crystal; space group; system; functional; mean density of states in a window of roughly ±0.2 eV centred on EF [states/eV per atom]; average band velocity magnitude at EF [10⁵ m/s]
rhombohedral ScTiP₂; No. 166; pressurized to 5 GPa; BEEF-vdW; 0.512; 4.335